Calculated properties

formula; system; method; remark; result
gallium phosphide; migration of the As interstitial, path: the lowest for long-range travel, charge +1; PBEsol; not checked against measurements; migration energy barrier 0.66 eV
gas-phase reaction TaCpCl4 → TaCl4 + Cp; -; PBE0-D3(BJ); not checked against measurements; reaction entropy at 298 K and 1 bar 208 J/(mol K)